[HLE17] yttrium cobalt aluminum sulfide Y3CoAlS7 in P6_3, hexagonal (remark: doubtful): computed largest E_g near the Fermi energy = 0.996 eV